Simulation summary

Calculations on the etch step (*O)2SiCl2 + HCl(g) → (*O)SiCl3 + *OH (HCl breaking the Si-O back bond) on α-quartz SiO2(0001) slab at a geminal hydroxyl coverage of 9.7 OH/nm² (1.44 nm² cell) with HSE06-D3(BJ)//r2SCAN+rVV10 with a CCSD(T) cluster correction (remark: r2SCAN+rVV10 missed its lab check on barriers) yield an activation barrier (from the adsorbed state) of 1.89 eV, a transition-state energy (relative to the separated reactants) of 1.64 eV, a reverse barrier of 0.61 eV and an overall barrier (largest rise from any state to a later one) of 1.89 eV. With detailed balance with unit sticking on RPBE//rev-vdW-DF2, we obtain for CH3NCH2 adsorbed on Co/Si-terminated CoSi2(110) (remark: the same calculation in rev-vdW-DF2 missed its lab check on binding energies) a log10 of the desorption rate constant in s⁻¹ (200 °C) of 6.4, a log10 of the desorption rate constant in s⁻¹ (300 °C) of 8.3 and a log10 of the desorption rate constant in s⁻¹ (400 °C) of 9.6. Calculations on an In atom (neighbours O at 2.04, 2.09, 2.13, 2.13 and 2.39 Å; nearest metal Ga at 3.12 Å; 2.67 Å from the defect) at an O vacancy (charge +2; the missing O was bonded to 1 In and 2 Ga; nearest metals Ga at 2.5 Å, In at 2.7 Å, In at 3.4 Å, Ga at 3.6 Å and Ga at 3.7 Å) in amorphous In-Ga-O with In:Ga = 1:5 with r2SCAN ΔSCF (remark: not checked against measurements; a learned potential made the glass; includes a lasting rearrangement of the glass; without the cell's charged background, about 0.2 eV higher per unit of positive charge) yield a core-level In 3d binding-energy shift (relative to its element's mean in the defect-free film) of 0.43 eV. Calculations on P at a vacancy trap on the Pt sublattice of PtAl2 (Fm-3m, cubic) (P next to 8 Al) with r2SCAN meta-GGA (remark: not checked against measurements; the lowest interstitial has a host atom off its site, which may take a high barrier to reach; in the undisturbed crystal it would dissolve less, bind to vacancies much more strongly and perhaps move faster) yield a binding energy of interstitial P to the vacancy (positive if they attract, without zero-point energy) of 2.71 eV and a binding energy of interstitial P to the vacancy (positive if they attract, with zero-point energy) of 2.71 eV. Calculations on tetragonal (P42/nmc) Hf0.5Zr0.5O2:Al with Al at a cation-site fraction of 12.5% and compensating V_O at an O-site fraction of 3.12% (clamped to the polar phase's (111) plane at 0% biaxial strain, in its own lowest orientation, one quasi-random Hf14Zr14Al4O62 cell) with HSE06 on r2SCAN+rVV10 geometries (remark: the same calculation in r2SCAN+rVV10 missed its lab check; the polar phase is strongly distorted; a more distorted form of the stress-free polar phase is lower; the tetragonal cell is distorted, and is tetragonal only on average) yield an energy relative to the polar Pca21 film of -56.6 meV per formula unit. With HISS, we obtain for an Al_Sn center in rutile SnO2 (net spin 2 μB at charge +1 and 1 μB at charge 0) (remark: this method missed its lab check) a transition level above valence band (+1/0) of 0.97 eV and a transition level below conduction band (+1/0) of 3.08 eV. Calculations on the gas-phase oxidative addition Rh(C2H4)Cp + HBr → RhH(C2H4)CpBr with ωB97X-D3(BJ) yield a Hirshfeld charge on the Rh in the first reactant of 0.31 e, a Br-H distance (reacting bond in the second reactant) of 1.42 Å, a Br-H Mayer bond order (reacting bond in the second reactant) of 0.99 and a Hirshfeld charge on the Br in the second reactant of -0.10 e. With r2SCAN+rVV10, we obtain for the band of the twist of CH2 bonded to C and Si (mixed with the rock of CH3 bonded to C; the higher in wavenumber of 2 such; one mode per cell) at the reacting site after the step Si-H* + Si(nPr)(OMe)3 → Si-Si(nPr)(OMe)2* + MeOH on Si(100)-(2×1), with one H on each dimer atom (1.2 nm² cell) (remark: not checked against measurements; the product may have lower forms) an infrared intensity (per cell, field normal to the surface) of 0.8 km/mol. With r2SCAN+rVV10//rev-vdW-DF2, we obtain for the dissociation of adsorbed AlH(CH3)2 into adsorbed AlH(CH3) and CH3 on mixed Al/Rh-terminated RhAl(110) precovered with 15.8 aluminum atoms per nm² (1.01 nm² cell) (remark: this method puts whole depositions too far uphill; the surface itself rearranges; an adsorbed state may be short-lived) a reaction energy (each species adsorbed separately) of 0.05 eV. With optB88-vdW//rev-vdW-DF2, we obtain for the reaction Ru(cymene)(chd)* + O* → Ru(cyclo[CH2CHCHCHCHCH])(cymene)* + OH* on Ru(0001) precovered with 7.5 O per nm² (1.59 nm² cell, chd: 1,3-cyclohexadiene, cymene: p-cymene) (remark: the same calculation in rev-vdW-DF2 missed its lab check on clean surfaces' barriers; it binds differently on the clean surface; the clean surface's cell may differ in width) an energy of the transition state less that on the clean surface, both relative to the gas of -0.14 eV. Calculations on SiF4 + GeH2 → GeH2FSiF3 (insertion, gas phase) with ωB97X-D3(BJ) yield a Si-F distance (broken bond, in the product) of 3.29 Å, a Si-F Mayer bond order (broken bond, in the product) of 0.03, a Si-Ge distance (new bond in the product) of 2.37 Å, a Si-Ge Mayer bond order (new bond in the product) of 0.93, a Ge-F distance (new bond in the product) of 1.75 Å and a Ge-F Mayer bond order (new bond in the product) of 0.92. Calculations on a Vac_O-Hf_Y pair in C-type Y2O3 (charge 0, spin 1/2, on the Y site with 6 O at a mean 2.28 Å, about C1 symmetry, nucleus: O with 4 Y at 2.23 to 2.26 Å, 2.24 Å from the atom with the most spin) with HSE06 hybrid DFT yield a net p spin on the atom (in its PAW sphere) of 0.009 electrons.